Calculated properties

With hybrid DFT (HSE06), we obtain for a Sb-on-Si substitution (SbSi) in amorphous Si33.33O66.67 (at.%) (remark: this method missed its lab check; a learned potential made the glass; HSE06 spreads holes too much in silica) a standard deviation over sites of the vertical level above valence band (charge +1 to 0) of 0.28 eV, a standard deviation over sites of the vertical level above valence band (charge 0 to +1) of 0.38 eV, a standard deviation over sites of the vertical level above valence band (charge 0 to -1) of 0.38 eV and a standard deviation over sites of the vertical level above valence band (charge -1 to 0) of 0.64 eV.